Simulation summary

* orthorhombic Ca2Sn: r2SCAN meta-GGA average Ca Bader charge 1.32 e, average Sn Bader charge -2.65 e
* YSc2HfRh4 in R-3m: r2SCAN meta-GGA average Y Bader charge 1.61 e, average Sc Bader charge 1.58 e, average Hf Bader charge 1.64 e, average Rh Bader charge -1.60 e
* BaIn2Si2 in Cmcm: r2SCAN meta-GGA average Ba Bader charge 1.31 e, average In Bader charge 0.03 e, average Si Bader charge -0.69 e
* Mg2FeIr5B2 in P4/mbm: r2SCAN meta-GGA average Mg Bader charge 1.66 e, average Fe Bader charge 0.73 e, average Ir Bader charge -0.87 e, average B Bader charge 0.13 e
* C7H4BClF3KO in P21/c: r2SCAN+rVV10 average F Bader charge -0.86 e
* SrYAgSe3 in P21/m: r2SCAN+rVV10 average Ag Bader charge 0.12 e, average Sr Bader charge 1.53 e, average Y Bader charge 1.96 e, average Se Bader charge -1.20 e
* Cs3Li2CeBr8 in P-3m1: r2SCAN+U average Cs Bader charge 0.88 e, average Li Bader charge 0.90 e, average Ce Bader charge 1.97 e, average Br Bader charge -0.80 e
* Sr3Gd4O9 in R3: r2SCAN meta-GGA average Sr Bader charge 1.58 e, average Gd Bader charge 2.07 e, average O Bader charge -1.45 e
* Sr2Mg6Al in C2/m: r2SCAN meta-GGA average Sr Bader charge 1.23 e, average Mg Bader charge 0.04 e, average Al Bader charge -2.73 e
* Rb4AuO4 in I4/m: r2SCAN meta-GGA average Rb Bader charge 0.83 e, average Au Bader charge 1.09 e, average O Bader charge -1.10 e
* Sr3Pd2Sn3 in Cmcm: r2SCAN meta-GGA average Sr Bader charge 1.34 e, average Pd Bader charge -1.08 e, average Sn Bader charge -0.63 e
* BaRh2SnAs in I4mm: r2SCAN meta-GGA average Ba Bader charge 1.30 e, average Rh Bader charge -0.45 e, average Sn Bader charge -0.01 e, average As Bader charge -0.38 e
* Fe3Nb(PO4)6 in R3: r2SCAN+U average Fe Bader charge 2.10 e, average Nb Bader charge 3.03 e, average P Bader charge 3.91 e, average O Bader charge -1.37 e
* BaFeCr2O8 in P-1: r2SCAN+U average Ba Bader charge 1.69 e, average Fe Bader charge 1.67 e, average Cr Bader charge 2.19 e, average O Bader charge -0.97 e
* Ac2CrTeO8 in P-1: r2SCAN meta-GGA average Cr Bader charge 2.01 e, average Ac Bader charge 2.35 e, average Te Bader charge 3.40 e, average O Bader charge -1.26 e
* Li2Sr2UTe5 in C2/m: r2SCAN+rVV10 average Li Bader charge 0.88 e, average Sr Bader charge 1.50 e, average U Bader charge 1.77 e, average Te Bader charge -1.31 e
* Pd4BiAs in P21/m: r2SCAN meta-GGA average Pd Bader charge -0.16 e, average Bi Bader charge 0.45 e, average As Bader charge 0.19 e
* Sc3Cu8Ag in P3m1: r2SCAN meta-GGA average Sc Bader charge 1.55 e, average Cu Bader charge -0.52 e, average Ag Bader charge -0.45 e
* TaV2Al in P4/mmm: r2SCAN meta-GGA average Ta Bader charge -0.35 e, average V Bader charge 0.23 e, average Al Bader charge -0.10 e
* K3Yb(PO4)2 in C2/m: r2SCAN meta-GGA average K Bader charge 0.87 e, average Yb Bader charge 2.25 e, average P Bader charge 3.86 e, average O Bader charge -1.57 e
* MnRuRh4 in P4/mmm: r2SCAN meta-GGA average Mn Bader charge 0.74 e, average Ru Bader charge 0.18 e, average Rh Bader charge -0.23 e
* Al2Ti7O15 in P-1: r2SCAN+U average Al Bader charge 2.57 e, average Ti Bader charge 2.22 e, average O Bader charge -1.38 e
* Sc6AsP2Se3 in C2/m: r2SCAN meta-GGA average Sc Bader charge 1.66 e, average As Bader charge -1.79 e, average P Bader charge -1.94 e, average Se Bader charge -1.43 e
* Pt2B in Pnnm: r2SCAN meta-GGA average Pt Bader charge -0.21 e, average B Bader charge 0.42 e
* GdAgSe2 in I41md: r2SCAN+rVV10 average Ag Bader charge 0.39 e, average Gd Bader charge 1.87 e, average Se Bader charge -1.13 e
* Zr2MoAl3 in R-3m: r2SCAN meta-GGA average Zr Bader charge 1.21 e, average Mo Bader charge -2.32 e, average Al Bader charge -0.03 e
* WMn4Al3 in P4/mmm: r2SCAN meta-GGA average W Bader charge 0.11 e, average Mn Bader charge -0.78 e, average Al Bader charge 1.01 e
* BiHfSnO6 in P42nm: r2SCAN meta-GGA average Bi Bader charge 2.26 e, average Hf Bader charge 2.74 e, average Sn Bader charge 2.60 e, average O Bader charge -1.27 e
* Ce2CrIrP2O2 in P-4m2: r2SCAN meta-GGA average Ce Bader charge 2.02 e, average Cr Bader charge 0.94 e, average Ir Bader charge -0.73 e, average P Bader charge -0.84 e, average O Bader charge -1.29 e
* C20H13ClS in P-1: r2SCAN+rVV10 average C Bader charge -0.04 e, average H Bader charge 0.06 e, average S Bader charge 0.14 e, average Cl Bader charge -0.26 e
* Na2Zr4(AsO4)3(PO4)3 in R32: r2SCAN meta-GGA average Na Bader charge 0.92 e, average Zr Bader charge 2.81 e, average As Bader charge 2.94 e, average P Bader charge 3.91 e, average O Bader charge -1.40 e
* Ca2Pt4Ge3Sb in P-4m2: r2SCAN meta-GGA average Ca Bader charge 1.47 e, average Pt Bader charge -1.09 e, average Ge Bader charge 0.33 e, average Sb Bader charge 0.42 e